DFT results

KBa$_3$Ru$_2$O$_9$ in P6$_3$/mmc by HSE03 -> calculated widest gap near the Fermi level 1.605 eV, calculated gap between filled and empty levels 0.000 eV, largest spin moment on one atom 1.232 μB
cadmium thiogallate (CdGa$_2$S$_4$) by HSE06@PBE -> calculated widest gap near the Fermi level 3.176 eV, calculated gap between filled and empty levels 3.176 eV; vs experiment: band gap 3.44 eV (298 K, direct; nature of gap disputed, absorption)
SiGe in Pm, neutral antisite silicon on the germanium sublattice (site 8 of 8), 32-site supercell by PBE0 -> calculated widest gap near the Fermi level 1.683 eV, calculated gap between filled and empty levels 1.683 eV; vs experiment: Si0.5Ge0.5 (alloy, amorphous): optical gap 1.45 eV (film, hydrogenated a-Si,Ge:H, about 50 at.% Ge, glow discharge, Tauc plot)
CdSc$_2$O$_4$ in Fd$\bar{3}$m, neutral missing scandium atom, 28-site supercell by r2SCAN -> calculated widest gap near the Fermi level 2.587 eV, calculated gap between filled and empty levels 0.000 eV
TiSiO$_4$ in F$\bar{4}$3m, indium at the titanium position, 1 out of 4 by PBE -> calculated widest gap near the Fermi level 3.693 eV, calculated gap between filled and empty levels 0.000 eV
CdZn3S2Se2 in P3m1 by HSE06 -> calculated widest gap near the Fermi level 1.744 eV, calculated gap between filled and empty levels 1.744 eV
BiSbSe$_2$I$_2$ in Pmn2$_1$, tellurium at the selenium position (next to 1 Bi and 2 Sb), 1 out of 8 by r2SCAN -> calculated widest gap near the Fermi level 1.467 eV, calculated gap between filled and empty levels 1.467 eV
CuAlSSe in Cm, neutral antisite sulfur on the selenium sublattice, -2.25% biaxial epitaxial strain on (11$\bar{2}$0) (ordered-phase indexing), 36-atom simulation cell by r2SCAN -> calculated widest gap near the Fermi level 0.342 eV, calculated gap between filled and empty levels 0.342 eV